First-principles data

BiTeI (P3m1) / HSE06+D3 / net magnetic moment 0.00 μB per atom
MoO2Br2 (Cc) / r²SCAN+rVV10 / net magnetic moment 0.00 μB per atom
Rb2NiPdF6 (R3m) / r²SCAN+U / net magnetic moment 0.20 μB per atom
Cr2RhS4 (Fd-3m) / r²SCAN / net magnetic moment 0.49 μB per atom
BaAgSn (P63/mmc) / r²SCAN / net magnetic moment 0.00 μB per atom
Y2CoGa8 (P4/mmm) / r²SCAN / net magnetic moment 0.00 μB per atom
Cu4TiSe4 (P-43m) / GGA-PBE / net magnetic moment 0.00 μB per atom
LiFe5O8 (R3m) / HSE / net magnetic moment 0.71 μB per atom [experimental value: Li0.5Fe2.5O4 (alloy, P4332): saturation moment per atom = 0.371 μB]
VBO4 (I-4) / GGA-PBEsol / net magnetic moment 0.00 μB per atom
Li2BaAs2 (I4/mmm) / HSEsol / net magnetic moment 0.00 μB per atom
LiClO4 (Pnma) / HSE / net magnetic moment 0.00 μB per atom
Nd2(O2)3 (P6/m) / r²SCAN (remark: 4f moments left out) / net magnetic moment 0.00 μB per atom
K3O(NO2) (I4cm) / r²SCAN / net magnetic moment 0.00 μB per atom
Mg3ZnS4 (Cmmm) / r²SCANh / net magnetic moment 0.00 μB per atom
Ag2TcCl6 (P-31m) / r²SCAN+rVV10 / net magnetic moment 0.00 μB per atom
PbBr2 (P-62m) / HSEsol / net magnetic moment 0.00 μB per atom
AlCr2Ta3O12 (I41md) / r²SCAN+U / net magnetic moment 0.00 μB per atom
Yb2LuCuSe4 (Cmc21) / r²SCAN+rVV10 / net magnetic moment 0.00 μB per atom
LiCuMoO4 (I-4) / r²SCAN / net magnetic moment 0.00 μB per atom
CsNbMo2S6 (Pmm2) / r²SCAN+rVV10 / net magnetic moment 0.00 μB per atom
CaIr4B4 (P42/n) / GGA-PBE / net magnetic moment 0.00 μB per atom
MgIrO4 (I41md) / r²SCAN / net magnetic moment 0.00 μB per atom
Ca2Fe2O5 (Pmc21) / r²SCAN / net magnetic moment 0.00 μB per atom
K2NiF4-type Rb2MgF4 (I4/mmm) / r²SCAN / net magnetic moment 0.00 μB per atom
ScNiSn (P-62m) / r²SCAN / net magnetic moment 0.00 μB per atom
chalcopyrite AgAlTe2 / r²SCAN / net magnetic moment 0.00 μB per atom
CsPF6 (Fm-3m) / r²SCAN+rVV10 / net magnetic moment 0.00 μB per atom
Cu6I5Br (P3m1) / r²SCAN+D3 / net magnetic moment 0.00 μB per atom
CsRbSc2Cl6 (P63/mmc) / r²SCAN+rVV10 / net magnetic moment 0.00 μB per atom
NbTl7Se2 (P-6m2) / r²SCAN / net magnetic moment 0.00 μB per atom
BiCrCl6 (R3) / r²SCAN+rVV10 / net magnetic moment 0.00 μB per atom
Fe3GeN4 (Pmn21) / r²SCAN / net magnetic moment 0.00 μB per atom